{"formula": "BaSnS2", "sg": "#14", "xc": "r2SCAN", "low-frequency dielectric constant": 15}
{"formula": "wurtzite GaSb", "xc": "PBEsol", "density [g/cm^3]": 5.573, "nearest-neighbor distance averaged over all atoms [Å]": 2.643, "length of lattice vector a [Å]": 4.309, "unit-cell edge length c [Å]": 7.097, "min. NN distance for Ga [Å]": 2.643, "expt.": "GaSb (sphalerite, F-43m): density 5.65 g/cm³ (X-ray density)"}
{"formula": "AsGaN2", "sg": "P3m1", "xc": "PBEsol", "volume per atom [A^3/atom]": 14}
{"formula": "rutile TiO2", "sg": "P42/mnm", "case": "-0.8% uniaxial strain along [001]", "xc": "PBE", "length of lattice vector a [Å]": 4.659, "unit-cell edge length c [Å]": 2.944, "density [g/cm^3]": 4.150, "nearest-neighbor distance averaged over all atoms [Å]": 1.954, "shortest center-to-vertex distance in the Ti coordination polyhedron [Å]": 1.954, "largest Ti–ligand distance in the first coordination shell [Å]": 2.009, "expt.": "unstrained TiO2 (rutile, P42/mnm): a = 4.58, c = 2.95 Å, density 4.25 g/cm³ (from X-ray cell)"}
{"formula": "InFe3O6", "sg": "#146", "xc": "SevenNet-l3i5 (machine-learned potential)", "elastic modulus C44 [GPa]": 67.42, "polycrystalline Poisson's ratio ν (Hill average)": 0.326, "aggregate compressional wave velocity VP [km s⁻¹]": 6.888, "transverse sound velocity vt of the polycrystalline aggregate [km s⁻¹]": 3.498, "θD from the mean sound velocity [K]": 521.6}
{"formula": "SnGeSi2O8", "sg": "#156", "xc": "r2SCAN", "hole effective mass (harmonic mean over directions) [m₀]": 2.195}
{"formula": "HfSi3O8", "sg": "C2/m", "case": "on the lattice of GeSi3O8", "xc": "AM05", "calculated minimum direct band gap [eV]": 3.486}
{"formula": "rock-salt AlAs", "xc": "MS2", "calculated Eg [eV]": 0.0, "expt.": "AlAs (zincblende, F-43m): band gap 2.15 eV (300 K, indirect, excitonic gap, photoluminescence)"}